Computed values

When Pca2₁ Hf0.5Zr0.5O2 with 12.5% Gd on cation sites and 6.25% F on anion sites (stress-free, one quasi-random Hf14Zr14Gd4O60F4 cell, uniform polarization reversal with the polar and spacer layers swapping roles) is calculated with HSE06 on r2SCAN+rVV10 geometries (remark: not checked against measurements), the transition-state energy for polarization switching, relative to the initial polar state is 74.4 meV per formula unit.

When an O atom (bonded to 4 In; 2.62 Å from the defect) at interstitial H (charge +1; as a hydroxyl; nearest metals In at 2.6 Å, In at 2.6 Å, In at 2.6 Å, In at 2.7 Å and In at 2.8 Å) in amorphous In2O3 is calculated with LAK on r2SCAN geometries (remark: such values missed their lab check; a learned potential made the glass), the ¹⁷O C_Q is -2.88 MHz.

We ran DFT-r2SCAN on Ca interstitial at the 30° Shockley partial dislocation in cubic Si (silicon) [Fd-3m] (Burgers vector 1/6⟨112⟩, line along ⟨110⟩, glide plane (111), core structure: glide set, with its core atoms paired along the line, one defect per 15.4 Å of line) (remark: this method missed its lab check) and found that its binding energy to the dislocation (positive = attractive) at a Fermi level 0.14 eV above the VBM is 2.57 eV and its binding energy to the dislocation (positive = attractive) at a Fermi level 0.73 eV above the VBM is 2.41 eV.

When the reaction CH3CH2OH* → CH3CHOH* + H* on Ir(111) precovered with 1.9 hfac per nm² (1.61 nm² cell, hfac: hexafluoroacetylacetonate) is calculated with optB88-vdW//rev-vdW-DF2 (remark: the same calculation in rev-vdW-DF2 missed its lab check on clean surfaces' barriers; the barrier may be too high, as the path starts above the reactants' lowest state; the clean surface's cell may differ in width), the E_TS(covered) − E_TS(clean), both relative to the gas phase is -0.04 eV.

We ran DFT-r2SCAN on a Ga atom (bonded to 4 O; to 5 O without the defect; 2.18 Å from the defect) at an O vacancy (charge +2; the missing O was bonded to 1 In, 1 Ga and 2 Zn; nearest metals Zn at 1.9 Å, Ga at 2.2 Å, In at 2.6 Å, Zn at 2.7 Å and Zn at 3.0 Å) in low-density amorphous InGaZnO4 (4.75 g/cm³) (remark: not checked against measurements; a learned potential made the glass; includes a lasting rearrangement of the glass; without the cell's charged background, about 0.2 eV higher per unit of positive charge; with the core hole its sign may differ) and found that its initial-state gallium 1s core-electron binding energy minus its mean value in the film without defects is -0.05 eV and its ΔE_B(Ga 1s, initial state) with respect to the same site in the defect-free cell is -0.39 eV.

We ran DFT-r2SCAN on a free-standing 1.19 nm thick (001) film of Mo2N [I41/amd] (18 atomic layers) and found that its N(E_F) is 0.529 states/(eV atom).

When F adsorbed on clean HfN(100), coverage 1.2 nm⁻² (0.81 nm² cell) is calculated with rev-vdW-DF2//r2SCAN+rVV10, the work function (WF) is 3.39 eV and the work-function difference, modified minus unmodified surface is 0.55 eV.

We ran LDA on r2SCAN+rVV10 geometries on an unsupported (010) nanosheet comprising 6 cationic layers of orthorhombic Pca21-HfO2 (polar axis c, with 2 × (O added as a peroxide) on each face per 26 Å² cell) (remark: not checked against measurements; the bare film is only metastable) and found that its peroxide formation energy per added O, referenced to the clean slab and O2 (negative = exothermic) is -0.233 eV.

We ran LAK on r2SCAN geometries on an O atom (bonded to 4 In; 3.78 Å from the defect) at interstitial H (charge +1; as a hydroxyl; nearest metals Ga at 2.3 Å, In at 2.7 Å, In at 2.7 Å, In at 2.9 Å and In at 2.9 Å) in In-Ga-Zn oxide (amorphous, 3:1:2 metal atomic ratio) (remark: such values missed their lab check; a learned potential made the glass; includes a lasting rearrangement of the glass) and found that its ¹⁷O C_Q is 2.51 MHz.

We ran r2SCAN molecular dynamics on one impact of a neutral 50 eV Ar atom on amorphous SiO2 with 1.4 free OH per nm² (incident at 75° from the normal, on a line that passes 1.09 Å from O 0.7 Å below the top and 0.87 Å from Si 1.7 Å below the top, slab at 0 K, depths below the host's highest atom, negative above it) (remark: one trajectory, not a mean; a learned potential made the glass) and found that its distance of the incident particle from the nearest target atom 25.9 fs into the simulation is 3.07 Å, its distance of the incident particle from the nearest target atom 30.1 fs into the simulation is 2.83 Å, its distance of the incident particle from the nearest target atom 55.2 fs into the simulation is 3.30 Å, its distance of the incident particle from the nearest target atom 80.3 fs into the simulation is 2.68 Å, its distance of the incident particle from the nearest target atom 102.3 fs into the simulation is 1.50 Å and its distance of the incident particle from the nearest target atom 139 fs into the simulation is 3.63 Å.

We ran r2SCAN + T-matrix and Boltzmann transport on Ni on Ga's site in beta-Ga2O3 [C2/m] (octahedral Ga site, charge +1, no free-carrier scattering, 1e20 defects/cm³, averaged over directions) (remark: this method missed its lab check on dopants that give free carriers; the defect's scattering is probably a little low; the change in the bonds probably reaches beyond the atoms calculated) and found that its lattice thermal conductivity κ_L at room temperature for a boundary mean free path of 20 nm is 5.76 W/(m·K), its lattice thermal conductivity κ_L at room temperature for a boundary mean free path of 100 nm is 9.44 W/(m·K) and its lattice thermal conductivity κ_L at room temperature for a boundary mean free path of 1000 nm is 14.4 W/(m·K).

We ran DFT-HSE06 on vacant O site near the boundary between non-crystalline Y2O3 and non-crystalline SiO2 (3.0 Å into the amorphous SiO2 from interface 1, at a site bonded to 2 Si) (remark: one site in one model; a metastable level; a nearby site is lower; a lower state of another sort isn't counted; includes a wider rearrangement of the stack; not converged with the cell's size; this method missed its lab check) and found that its +2/+1 CTL referenced to the VBM of amorphous Y2O3 is 3.20 eV, its energy from the +2/+1 transition level up to the amorphous Y2O3 CBM is 1.95 eV, its +2/+1 CTL referenced to the VBM of amorphous SiO2 is 4.62 eV and its energy from the +2/+1 transition level up to the amorphous SiO2 CBM is 2.85 eV.

We ran DFT-r2SCAN on an In atom (bonded to 5 O at 2.07 to 2.25 Å) (the lower in coupling of 2 such) in amorphous In-Ga mixed oxide with a molar In-to-Ga ratio of 1:1 (defect-free, quenched sample 8) (remark: such values missed their lab check, which had only other elements; a learned potential made the glass; the sign means little, as η is near 1) and found that its QCC C_Q for In-115 is 260 MHz and its EFG asymmetry parameter η is 0.97.

When Au_In in cubic ordered In0.25Al0.75P [P-43m] (an ordered alloy, in the growth that favours it most, with chemical potentials relative to the elements of -0.06 eV for Au and -0.5 eV for In) is calculated with r2SCAN with HSE06 band edges (remark: not converged with the cell's size; not checked against measurements), the defect formation energy ΔH_D,q (q = +2, E_F = E_V) is 1.88 eV.

When an O atom (bonded to 3 Ga; 2.20 Å from the defect) at interstitial H (charge +1; as a hydroxyl; nearest metals Ga at 2.3 Å, Ga at 2.8 Å, Ga at 2.9 Å, Zn at 2.9 Å and Ga at 3.1 Å) in amorphous Ga-Zn mixed oxide with a molar Ga-to-Zn ratio of 5:1 is calculated with HSE06 on r2SCAN geometries (remark: such values missed their lab check; a learned potential made the glass), the ¹⁷O C_Q is -2.26 MHz.

When an O atom (bonded to 1 In and 2 Ga at 1.88 to 2.07 Å) in amorphous In-Ga oxide (In:Ga = 1:5) (defect-free, quenched sample 5) is calculated with HSE06 on r2SCAN geometries (remark: such values missed their lab check; a learned potential made the glass), the ¹⁷O C_Q is 5.52 MHz.

When TaF4 adsorbed on Si-terminated TaSi2(10-12) precovered with 15.7 Si per nm² (1.53 nm² cell) is calculated with RPBE//rev-vdW-DF2 (remark: the same calculation in rev-vdW-DF2 missed its lab check on clean surfaces; the surface itself rearranges; the layer rearranges into a lower form than its reference; the layer is metastable), the energy of adsorption (negative = exothermic) is -1.18 eV.

When SiH(OH)2-GeH3 + NH4⁺/F⁻ (aqueous Si–Ge cleavage, SiGe cluster model) (3 further explicit waters, etchant at 1 mol/L, its parts already together, associative path) is calculated with LC-ωPBE-D3(BJ)/SMD//B3LYP-D4 (remark: this method missed its lab check), the G(reactant complex) − G(separated reactants) at 25 °C is 11.2 kJ/mol, the G_rel of the 1st TS (forming Si–F bond, 25 °C, zero at separated reactants) is 36.2 kJ/mol, the G(first intermediate, adduct) − G(separated reactants) at 25 °C is 30.8 kJ/mol, the Gibbs energy at 25 °C of the second transition state, where the silicon–germanium bond breaks, referenced to infinitely separated reactants is 52.7 kJ/mol, the relative free energy of the bond-cleaved second intermediate bearing a new group on its center (25 °C, sum of isolated reactants set to zero) is 31.3 kJ/mol and the Gibbs free energy change at 25 °C from the isolated reactants to the third transition state (transfer of hydrogen) is 34.5 kJ/mol.

When a tetragonal-phase (P4mm) BaTiO3 (001) capacitor with a SrO-ended SrRuO3(001) lower electrode and a Pd(001) upper electrode, shorted (17 cation planes thick, ending in TiO2, cubic perovskite SrRuO3 and fcc Pd strained to fit the film, abrupt single-domain model, polarized away from the top interface) is calculated with HSE06 band edges on the r2SCAN+rVV10 line-up (remark: this method missed its lab check; sensitive to spin; a band edge is near the Fermi level in r2SCAN+rVV10, so carriers may spill into the film), the electron SBH at the interface on the tail side of the polarization vector is 0.90 eV, the electron Schottky barrier height with polarization pointing toward the interface is 0.55 eV, the depth of the valence-band maximum below the electrode Fermi level (P away from the interface) is 2.43 eV and the p-type SBH (polarization into the interface) is 2.77 eV.

When a Ga atom (bonded to 4 O; 3.60 Å from the defect) at interstitial H (charge -1; as a hydroxyl; nearest metals Zn at 2.3 Å, Zn at 2.4 Å, In at 2.4 Å, Zn at 2.5 Å and Ga at 3.3 Å) in amorphous In-Ga-Zn oxide (In:Ga:Zn = 2:1:2) is calculated with DFT-r2SCAN (remark: not checked against measurements; a learned potential made the glass; it may ionize in a larger cell; metals trap two of the electrons, and in HSE06 such forms are almost never as stable as charge +1; without the cell's charged background, about 0.2 eV higher per unit of positive charge; with the core hole its sign may differ), the initial-state gallium 1s core-electron binding energy minus its mean value in the film without defects is -0.18 eV and the ΔE_B(Ga 1s, initial state) with respect to the same site in the defect-free cell is -0.23 eV.

When the oxidative attack of H2O2 together with NH3 on the Si–Si bond of the silicon model cluster SiH2(OH)-SiH3 in water (3 further explicit waters, etchant at 1 mol/L, its parts already together, multistep oxidation) is calculated with ωB97M-V/SMD//B3LYP-D4 (remark: this method missed its lab check), the gas-phase electronic energy component of the Gibbs free energy of activation at 25 °C is 16.0 kJ/mol, the continuum solvation contribution to the Gibbs energy of activation at 25 °C is -32.5 kJ/mol, the zero-point vibrational energy (ZPVE) contribution to the Gibbs energy of activation at 25 °C is 11.8 kJ/mol, the thermal enthalpy contribution to the Gibbs free energy of activation at 25 °C is -2.4 kJ/mol and the entropic contribution (−TΔS‡) to the Gibbs free energy of activation at 25 °C is 58.2 kJ/mol.

We ran HISS on the S_N–Ca_Ga center in GaN (gallium nitride) (net spin 1 μB at charge +1 and 0 μB at charge 0) (remark: this method missed its lab check) and found that its (+/0) level relative to the valence band maximum is 0.63 eV and its (+/0) level's depth below the conduction band minimum is 3.42 eV.

We ran HSE06 on r2SCAN+rVV10 geometries on (Ga, La)-codoped w-AlN with Ga on 4.17% and La on 4.17% of cation sites (stress-free, one quasi-random Al44Ga2La2N48 cell, uniform polarization reversal through the layered hexagonal structure) (remark: not checked against measurements) and found that its transition-state energy for polarization switching, relative to the initial polar state is 271.4 meV per formula unit.

When WCl5 adsorbed on fluorinated anatase TiO2(101), with 5.2 terminal F and 5.2 bridging F per nm² (coverage 0.86 per nm², intact) is calculated with HSE06-D3//r2SCAN+rVV10 (remark: not checked against measurements; the program warned about an electronic state; the gap nearly closes, so it's sensitive to the cell and method), the adsorption energy, defined as E(adsorbate/surface) − E(surface) − E(free adsorbate) is -0.75 eV.

When Cl on N's site beside Cl on N's site in free-standing monolayer h-BN is calculated with r2SCAN+rVV10 with spin–orbit coupling (remark: such values missed their lab check), the (+/0) level relative to the valence band maximum is -0.48 eV and the absolute (+1/0) transition level (vacuum level = 0) is -6.52 eV.

When the pre-reactive complex for gas-phase ligand exchange between Ga(CH3)F2 and Al(CH3)3 to form Ga(CH3)2F and Al(CH3)2F (singlet) is calculated with r2SCAN-D4//ωB97X-D3(BJ) (remark: not checked against measurements), the H(298 K) − ΣH(free reactants, 298 K) is -61.9 kJ/mol.

When a Si atom (in ClH2Si; bonded to 2 H and Cl, and to F of the surface) of reacted SiH2Cl2 (split into ClFH2Si (with F from the slab, with no bond to the surface) and Cl (on Al)) on AlN(10-10), with one F on each top Al and one H on each top N (coverage 1.08 per nm²) is calculated with r2SCAN ΔSCF on r2SCAN+rVV10 geometries (remark: not checked against measurements; other products may be lower), the Si 2p3/2 core-level shift (CLS) referenced to Si with 2 H and 2 Cl neighbors in the free SiH2Cl2 molecule is 0.18 eV, the initial-state ΔBE of Si 2p3/2 (reference: Si bonded to 2 H and 2 Cl in SiH2Cl2 vapor) is 0.73 eV and the Si 2p3/2 final-state shift with respect to Si bonded to 2 H and 2 Cl in the free SiH2Cl2 molecule is -0.55 eV.

We ran DFT-PBEsol on cobalt at a coherent Σ3 (111)[1-10] twin boundary in face-centered cubic rhodium (substituting for Rh, 3.2 solute atoms per nm²) and found that its magnetic moment at the Co solute site is 1.78 μB.

We ran RPBE//r2SCAN+rVV10 on the etch step (*N)SiF3 + HCl(g) + H2O(g) → *NH + H2O(g) + SiClF3(g) (HCl breaking the last Si-N back bond, with H2O as the proton's relay; once the site has reacted with 2 HF; the site also has a dative bond) on NH2/NH-terminated β-Si3N4(0001) (6.0 and 6.0 nm⁻², respectively) (1.50 nm² cell) (remark: r2SCAN+rVV10 missed its lab check on barriers; a higher saddle may lie on the way; other bonds change too; the reference surface relaxed to a lower form; the saddle covers only a later part of the step) and found that its barrier height measured from the adsorbed state is 1.32 eV, its E_TS relative to the separated reactants is 0.67 eV and its overall barrier including desorption (largest rise from any state to a later one) is 1.32 eV.

When interstitial H near the interface of pseudomorphic Si on Si0.75Ge0.25(001) (4.1 Å into the Si from interface 1, bonded to 2 Si at charge +1, bonded to 1 Si at charge -1) is calculated with HISS (remark: one site in one model; a metastable level in HSE06; the same calculation in HSE06 missed its lab check), the E_t − E_v (+1/0), Si0.75Ge0.25 is 0.93 eV and the E_t − E_v (0/-1), Si0.75Ge0.25 is 0.74 eV.

When wurtzite GaN with Ca on 16.7% of the cation sites and Nb on 8.33% of the cation sites (stress-free, one quasi-random Ga36Ca8Nb4N48 cell, uniform polarization reversal through the layered hexagonal structure) is calculated with DFT-PBEsol (remark: the same calculation in r2SCAN+rVV10 missed its lab check; real films switch at far lower fields), the forward-switching intrinsic E_c, from the steepest gradient of the energy–polarization path is 30.1 MV/cm and the backward intrinsic coercive field (maximum-slope estimate from the switching path) is 27.6 MV/cm.

We ran r2SCAN on HSE06 geometries on Cu on Zn's site next to N on O's site in wurtzite ZnO [P63mc] (charge -1, spin 1/2, about C3v symmetry, nucleus: O with 4 Zn at 1.95 to 2.01 Å, 3.8 Å from the atom with the most spin, mean of 6 alike) (remark: in a test radical the isotropic part was over 25% off the all-electron value) and found that its ¹⁷O Fermi contact term is 1.44 MHz and its A_dip(¹⁷O) (A∥ = A_iso + 2A_dip) is -0.14 MHz.